{"formula": "amorphous SiO2 with 1.4 free OH per nm²", "case": "etch step (*O)3Si(OH) + HCl(g) → (*O)3SiCl + H2O(g) (HCl replacing OH), at the Si that starts bonded to O at 1.62, O at 1.64, O at 1.64 and O at 1.66 Å, whose 1.62 Å bond breaks, 1.45 nm² cell", "xc": "r2SCAN+rVV10", "remark": "one patch of a glass that a learned potential made; one site of one small amorphous model; the surface is metastable, as it has a lower form", "highest occupied level of the slab (before the step, relative to vacuum) [eV]": -8.00, "lowest unoccupied level of the slab (before the step, relative to vacuum) [eV]": -2.21}